DFT results

[PET-OMat-S (machine-learned potential)] Co2Hf2InIr2Zn (P-4m2, No. 115): mixing enthalpy with respect to F-43m HfIrCoIn and F-43m HfIrCoZn = 8.017 meV atom⁻¹